Crystal	Symmetry	Functional	Remark	Formation energy [eV/atom]
hexagonal niobium gold gallium carbide (Nb₄AuGaC₂)	P6̄m2	optB88-vdW	doubtful: it includes the strain energy of another functional's geometry	-0.51